Calculated properties

With r2SCAN+rVV10, we obtain for a gain peak (mostly the C-H stretch of CH bonded to two C and Hf) in the infrared difference spectrum (after less before, reacting groups only, field normal to the surface, 20 cm-1 line width) of the step O-H* + Hf(MeCp)2Me(OMe) → O-Hf(MeCp)2Me* + MeOH on α-cristobalite SiO2(101) with a single-silanol density of 4.9 nm⁻² (1.6 nm² cell) (remark: such values missed their lab check in r2SCAN+rVV10; the product may have lower forms) a harmonic wavenumber of 3227 cm-1.